Simulation summary

[r2SCAN on r2SCAN+rVV10 geometries] surface-hydroxylated bixbyite-structured In2O3(111) bearing 3.4 bridge-bonded OH per nm², surface In atom (bonded to 5 O; 1.5 Å below the adsorbate-free surface's top heavy atom) beside the adsorbed product of the step O-H* + HfCl4 → O-HfCl3* + HCl, coverage 0.56 × 10¹⁴ cm⁻² (remark: the product may have lower forms): Bader charge of In (ground state) = 1.88 e, Bader charge of In (with the core hole, counting its charge) = 2.29 e
[r2SCAN] zinc-blende InP, P vacancy, charge +3, atom: In with 3 P at 2.49 Å, 3.1 Å from the defect: Bader charge of In (ground state) = 0.76 e, change in the Bader charge of In (from the perfect crystal) = -0.06 e
[r2SCAN on r2SCAN+rVV10 geometries] OH-terminated amorphous InGaZnO4 (6.9 OH nm⁻²), surface In atom (bonded to 4 O, and to 2 F of the adsorbate; 1.3 Å below the adsorbate-free surface's top heavy atom) beside reacted MoF6 (turned into F6MoO (with O from the slab, on In and Zn)), coverage 0.86 × 10¹⁴ cm⁻² (remark: one small patch, and a learned potential made the glass; the surface is metastable, as it has a lower form; other products may be lower): Bader charge of In (ground state) = 2.02 e, Bader charge of In (with the core hole, counting its charge) = 2.48 e